When dimagnesium titanate (space group #91) (-4.5% isotropic strain within the (001) plane) is calculated with r2SCAN, the electron effective mass is 2.65 m_e.
When RbBe2BO3F2 (space group R32) is calculated with GLLB-SC, the electron effective mass is 0.60 m_e.
When ZnB2I8 (space group #164) is calculated with vdW-DF, the electron effective mass is 0.57 m_e.
We ran PBEsol on LaLuAl2O6 (space group Pm) and found that its electron effective mass is 0.49 m_e.
When HfSi2C3 (space group P3m1) is calculated with LDA, the electron effective mass is 0.69 m_e.
When In2AlP2Sb (space group Imm2) (+2% uniaxial strain along [001]) is calculated with SCAN, the electron effective mass is 0.08 m_e.
We ran r²SCAN+rVV10 on Al2TeSe (space group R3m) (remark: doubtful) and found that its electron effective mass is 0.44 m_e.
We ran r2SCAN on WMoS2Te2 (space group #8) ((100) biaxial strain, ε∥ = +1.5%, ε⊥ = 0) and found that its electron effective mass is 0.56 m_e.